First-principles data

Q: What does PBEsol ΔSCF on r2SCAN+rVV10 geometries give for a surface Si atom (bonded to H and 2 Si, and to Sn of the adsorbate; 1.5 Å below the adsorbate-free surface's top heavy atom) beside reacted Sn(NMe2)4 (split into C6H19N3Sn (with H from the slab, on Si) and C2H6N (on Si)) on Si(100)-(2×1):H,OH with one of each on every dimer and all OH along the same edge of the row (coverage 0.85 per nm²) (remark: its lab check passed, but had no case like this; other products may be lower)?
A: The core-level Si 2p3/2 binding energy (from the vacuum level of the adsorbate-free surface, calibrated to one measured line) is 104.37 eV and the core-level Si 2p3/2 binding-energy shift (relative to the substrate's own line) is 0.66 eV.

Q: What does r2SCAN ΔSCF on r2SCAN+rVV10 geometries give for a Si atom (in C3H8Si; bonded to 3 C, and to N of the surface) of reacted SiMe3Cl (split into C3H8Si (on N and Si), H (on N) and Cl (on Si)) on β-Si3N4 (0001) surface without adsorbates (coverage 0.67 per nm²) (remark: its lab check passed, but had no case like this; the surface is metastable, as it has a lower form; other products may be lower)?
A: The core-level Si 2p3/2 binding energy (from the vacuum level of the adsorbate-free surface, calibrated to one measured line) is 106.12 eV, the core-level Si 2p3/2 binding-energy shift (relative to the substrate's own line) is -0.69 eV, the initial-state part of the Si 2p3/2 shift (relative to the substrate's own line) is -0.87 eV and the final-state (screening) part of the Si 2p3/2 shift (relative to the substrate's own line) is 0.18 eV.

Q: What does r2SCAN ΔSCF on r2SCAN+rVV10 geometries give for a surface Si atom (bonded to 4 O, and to O of the adsorbate; 1.5 Å below the adsorbate-free surface's top heavy atom) beside intact adsorbed acetic acid on dried amorphous SiO2 surface with strained, exposed Si and a free OH density of 1.4 nm⁻² (coverage 0.69 per nm²) (remark: its lab check passed, but had no case like this; one small patch, and a learned potential made the glass; the surface is metastable, as it has a lower form; at best metastable, as a reacted form is lower)?
A: The core-level Si 2p3/2 binding energy (from the vacuum level of the adsorbate-free surface, calibrated to one measured line) is 109.69 eV, the core-level Si 2p3/2 binding-energy shift (relative to the substrate's own line) is 0.88 eV, the initial-state part of the Si 2p3/2 shift (relative to the substrate's own line) is 1.11 eV and the final-state (screening) part of the Si 2p3/2 shift (relative to the substrate's own line) is -0.23 eV.

Q: What does PBEsol ΔSCF on r2SCAN+rVV10 geometries give for a surface Si atom (bonded to 3 Ge, and to O of the adsorbate; level with the adsorbate-free surface's top heavy atom) beside reacted acetone (turned into C3H7O (with H from the slab, on Si)) on H/Si0.5Ge0.5(100)-(2×1) with two H per dimer, one on each atom (coverage 0.82 per nm²) (remark: one random arrangement of the alloy; other products may be lower)?
A: The core-level Si 2p3/2 binding energy (from the vacuum level of the adsorbate-free surface, calibrated to one measured line) is 104.78 eV and the core-level Si 2p3/2 binding-energy shift (relative to the substrate's own line) is 0.69 eV.

Q: What does RPBE ΔSCF on r2SCAN+rVV10 geometries give for a surface Si atom (bonded to 4 Ni and Si, and to F of the adsorbate; 0.1 Å above the adsorbate-free surface's top heavy atom; one of 2 alike) beside reacted F2 (split into 2 × F (on Si)) on bare NiSi(010), in the setting Pnma, whose b is the shortest axis (coverage 0.89 per nm²) (remark: its lab check passed, but had no case like this; the thin slab distorts; the surface is metastable, as it has a lower form; other products may be lower)?
A: The core-level Si 2p3/2 binding energy (from the Fermi level, calibrated to one measured line) is 100.07 eV and the core-level Si 2p3/2 binding-energy shift (relative to the substrate's own line) is 0.39 eV.

Q: What does r2SCAN ΔSCF on r2SCAN+rVV10 geometries give for a surface Si atom (bonded to 3 Co and 2 Si, and to O of the adsorbate; level with the adsorbate-free surface's top heavy atom) beside reacted CF3COOH (split into OH (on Co and Si) and C2F3O (on Co and Si)) on pristine CoSi2(111) terminated by a complete Si–Co–Si triple layer (coverage 0.91 per nm²) (remark: its lab check passed, but had no case like this; other products may be lower)?
A: The core-level Si 2p3/2 binding energy (from the Fermi level, calibrated to one measured line) is 99.79 eV, the core-level Si 2p3/2 binding-energy shift (relative to the substrate's own line) is 0.40 eV, the initial-state part of the Si 2p3/2 shift (relative to the substrate's own line) is 0.32 eV and the final-state (screening) part of the Si 2p3/2 shift (relative to the substrate's own line) is 0.08 eV.